Calculated properties

With harmonic transition-state theory on rev-vdW-DF2, we obtain for the dissociation of adsorbed SiBrN(CH₃)₂ into adsorbed N(CH₃)₂ and SiBr on the Si-terminated TaSi₂(101̄2) surface (remark: this method missed its lab check on barriers) a log10 of the forward rate constant in s⁻¹ (200 °C) of 8.7, a log10 of the forward rate constant in s⁻¹ (300 °C) of 9.5, a log10 of the forward rate constant in s⁻¹ (400 °C) of 10.0 and a log10 of the backward rate constant in s⁻¹ (300 °C, per site at unit coverages) of 7.6.

Calculations on an O atom (bonded to 1 In and 2 Ga at 1.85 to 2.03 Å) in amorphous In-Ga oxide (In:Ga = 3:1) (defect-free, quenched sample 4) with HSE06 on r2SCAN geometries (remark: such values missed their lab check; a learned potential made the glass) yield a quadrupole coupling C_Q of ¹⁷O of 6.41 MHz.

Calculations on H interstitial in amorphous InGaZnO₄ (cooling rate 270 K/ps) (mean value over samples) with HSE06 + transition-state theory with r2SCAN prefactors (remark: a learned potential made the glass; the activation energy is too high, to judge by measurements) yield a log10 of the defect's diffusivity in cm²/s (at 100 °C, Fermi level at the conduction band minimum, with trapping at charge -1) of -19.1, a log10 of the defect's diffusivity in cm²/s (at 200 °C, Fermi level at the conduction band minimum, with trapping at charge -1) of -15.3, a log10 of the defect's diffusivity in cm²/s (at 300 °C, Fermi level at the conduction band minimum, with trapping at charge -1) of -12.9 and a log10 of the defect's diffusivity in cm²/s (at 400 °C, Fermi level at the conduction band minimum, with trapping at charge -1) of -11.2.

With r2SCAN+rVV10, we obtain for an inhibitor layer of hexanethiol (bound by HexSH → C6H13* + S* + ½ H2) on bare Mo(110) (1.54 nm² cell) (remark: this method missed its lab check on layers' densities and losses; the first product reacted further; this form may be reached only by further steps) a saturation coverage (until sites run out or further molecules gain over 1.6 eV less than the first) of 2.6 molecules per nm².